Calculated properties

- Ni₅Au₇AgIn₃ (space group Amm2, no. 38), substitutional Ga impurity at the In site (GaIn) (next to 10 Au and 2 Ni), 1-in-6 replacement: DFT-r2SCAN (remark: doubtful: it includes the strain energy of another functional's geometry) substitution energy E_sub 0.17 eV
- Mg₃Zn₂O₅ (space group R3̄m, no. 166), neutral vacant Zn site (VZn), 40-atom supercell, elemental reference states: DFT-r2SCAN (remark: doubtful: it includes the strain energy of another functional's geometry) energy of formation 5.98 eV
- rock-salt InN (space group Fm-3m), (110) surface, 6.6 Å film: optB86b-vdW D(E) averaged from about 0.2 eV below to about 0.2 eV above EF 0.194 states/eV per atom
- SnSi (space group I4̄m2, no. 119): DFT (LDA) D(E) averaged from about 0.4 eV below to about 0.4 eV above EF 0.404 states/eV per atom, mixing enthalpy (reference states: Sn and Si, both in space group I41/amd) 198.5 meV/atom
- NbMoReS6 (space group Cm), sheet, 1 layer: PBE+D3(BJ) conduction band minimum below the vacuum level 4.41 eV
- In3GaPAs2Sb (space group Pm): MACE-MPA-0 (machine-learned potential) isotropic aggregate VP 4.009 km s⁻¹, polycrystalline transverse sound velocity 2.089 km s⁻¹, Debye temperature derived from elastic moduli 226.8 K
- MgCdTe₂ (space group P3m1, no. 156), neutral vacant Mg site (VMg), 36-site supercell: DFT (LDA) mean radial displacement of the defect's first coordination shell (positive outward) -0.301 Å, largest displacement magnitude among host-lattice atoms 0.330 Å
- In₅PAsSb₃ (space group R3m, no. 160): MACE-MPA-0 (machine-learned potential) shear modulus (VRH average) 18.11 GPa, modulus of elasticity (Hill average) 47.93 GPa, elastic stiffness coefficient c11 76.70 GPa, elastic stiffness coefficient c12 34.05 GPa, elastic stiffness coefficient c13 27.29 GPa, elastic stiffness coefficient c33 75.85 GPa
- Ga₂SeS (space group P3m1, no. 156), 2D sheet, thickness of 3 layers: PBE+D3(BJ) (remark: doubtful) conduction band minimum below the vacuum level 3.75 eV
- ZrSSe (space group C2/m, no. 12), neutral Zr interstitial (Zrᵢ), 36-atom supercell, elemental reference states: PET-MAD-S 1.6+D3(BJ) (machine-learned potential) energy of formation -2.60 eV
- MgTe (space group Fm-3m), (001) surface, 17.9 Å film: DFT-PBE conduction band minimum below the vacuum level 4.36 eV
- As2Sb2SeTe5 (space group Cm), neutral Te vacancy (site 3 of 5), 30-atom cell, from the pure elements: PET-MAD-S 1.6 (machine-learned potential) energy of formation 1.42 eV
- BeCdSSe (space group R3m), (11-20) surface, 3.9 Å film: PBE0@PBE calculated minimum vertical band gap 4.496 eV
- K₂TaNbO₆ (space group P4/mmm, no. 123), neutral vacant K site (VK), 40-site supercell: DFT-PBE (remark: doubtful: the moment doesn't fit the electron count, so bands are partly filled on this k-mesh) calculated widest DOS gap near the Fermi level EF 2.017 eV, calculated HOMO-LUMO gap 0.000 eV; vs experiment: undoped KTa0.5Nb0.5O3 (alloy): band gap = 3.6 eV
- AlB₂P₃ (space group Cmc2₁, no. 36), (110) face, 5.2 Å thick film: DFT-PBE conduction band minimum below the vacuum level 4.55 eV
- In₂Ga₃AsN₄ (space group P1, no. 1), substitutional Be impurity at the Ga site (BeGa) (site 1 of 3), 1-in-9 replacement: DFT-r2SCAN (remark: doubtful: it includes the strain energy of another functional's geometry) substitution energy E_sub 0.88 eV
- Mg₂ZnO₃ (space group Immm, no. 71), substitutional As impurity at the O site (AsO) (site 1 of 2), dopant: As, 16.7%: PBE+D3(BJ) (remark: doubtful: the moment doesn't fit the electron count, so bands are partly filled on this k-mesh) total spin moment ms of the cell 0.779 Bohr magnetons, highest spin magnetic moment among all atomic sites 0.264 Bohr magnetons
- SnGeSi₂O₈ (space group C2, no. 5): HSE06@PBE calculated widest DOS gap near the Fermi level EF 5.343 eV, calculated HOMO-LUMO gap 5.343 eV
- BaCu₂Ga (space group R3̄m, no. 166), substitutional Ge impurity at the Ga site (GeGa), dopant: Ge, 25%: DFT-r2SCAN D(E) averaged from about 0.4 eV below to about 0.4 eV above EF 0.446 states/eV per atom
- BaCaF4 (space group R-3m), (11-20) surface, 4.1 Å film: optB88-vdW ionization potential 7.14 eV
- Na₂AgSn (space group P6₃/mmc, no. 194), (101̄0) face, 4.2 Å thick film: DFT-PBE (remark: doubtful) D(E) averaged from about 0.2 eV below to about 0.2 eV above EF 0.403 states/eV per atom
- VCoSi (space group Pnma), (010) surface, 3.5 Å film: DFT-PBE γ_surf 2.54 J/m^2
- LiGaGe (space group P6₃mc, no. 186), (112̄0) face, 6.3 Å thick film: DFT-PBEsol γ_surf 0.78 J/m^2
- MoW₃Te₈ (space group Pm, no. 6): r2SCAN+D3(BJ) enthalpy of formation -0.16 eV/atom